BaCaCd<sub>2</sub>Ag<sub>2</sub> (space group P-3m1) was studied in DFT (PBEsol), where its lowest zone-centre optic mode frequency (negative when imaginary) equals 58.90 cm-1, its phonon contribution to the basal-plane electrical resistivity at 300 K equals 18.45 μΩ-cm, its e-ph resistivity at 300 K (I ∥ c) equals 47.01 μΩ-cm, its electron-phonon coupling parameter equals 0.358 and its mean free path of electrons at 300 K equals 7.078 nm. TiMn<sub>2</sub> (space group I4/mmm) was studied in DFT (PBEsol), where its lowest zone-centre optic mode frequency (negative when imaginary) equals 201.1 cm-1. Within BEEF-vdW, TiNbGe<sub>2</sub>As<sub>2</sub> (space group P4mm) is found to have a density of states N(E) averaged over approximately E<sub>F</sub> ± 0.2 eV of 0.295 states/eV per atom. Within DFT-LDA, Y<sub>2</sub>NiMg (space group P4/mmm) (remark: doubtful) is found to have a Fermi velocity averaged over the Fermi surface of 3.778 10⁵ m/s. Within DFT (PBEsol), Cu3Au-type TiIr<sub>3</sub> (under 20 GPa pressure) (remark: without LO-TO splitting) is found to have a highest Γ-point phonon frequency of 253 cm-1. Within DFT (PBEsol), Sc<sub>4</sub>PAs<sub>3</sub> (space group Cmmm) (-1.5% strain applied along the [010] axis) is found to have a lowest zone-centre optic mode frequency (negative when imaginary) of 117.2 cm-1. Within optB88-vdW, ZrZnSn<sub>2</sub> (space group P4/mmm) is found to have a volume of 22 A^3/atom. B2 PdAl (space group Pm-3m) (ε<sub>biax</sub> = -1.2% in the (001) plane) was studied in DFT (PBEsol) (remark: doubtful: the k-mesh, or the interpolation on it, may be too coarse), where its elastic strain energy equals 0.769 meV atom⁻¹ and its average in-plane stress (tensile positive) equals -1.272 GPa. Nb<sub>3</sub>IrRu<sub>2</sub> (space group P4/mmm) was studied in r2SCAN meta-GGA, where its lowest zone-centre optic mode frequency (negative when imaginary) equals 58.74 cm-1. Within optB88-vdW, Ba<sub>2</sub>CaSnSe<sub>3</sub>S (space group Pm) is found to have a lowest zone-centre optic mode frequency (negative when imaginary) of 46.51 cm-1. Ti<sub>3</sub>VGa<sub>2</sub>N<sub>2</sub> (space group P3m1) was studied in SG4, where its density of states N(E) averaged over approximately E<sub>F</sub> ± 0.2 eV equals 0.509 states/eV per atom. Within HSE06 hybrid DFT, Pt2NiIn (space group P4/mmm) is found to have a total magnetic moment per atom of 0.3 Bohr magnetons per atom. Within mBEEF, NbMo<sub>3</sub>C<sub>2</sub>N<sub>2</sub> (space group P-3m1) (remark: doubtful: it includes the strain energy of another functional's geometry) is found to have a ΔE<sub>f</sub> of -0.3 eV atom⁻¹. Within WC, CaZn<sub>2</sub>Al (space group R-3m) is found to have a volume of 20 A^3/atom. Bi<sub>2</sub>ScAlO<sub>6</sub> (space group R3) was studied in MS1 (remark: doubtful), where its direction-averaged hole mass m<sub>h</sub> (harmonic mean) equals 2.029 mₑ. Mg6CdZnTe8 (space group P4/mmm) was studied in HSE06 hybrid DFT (remark: doubtful), where its density of states N(E) averaged over approximately E<sub>F</sub> ± 0.4 eV equals 0.200 states/eV per atom.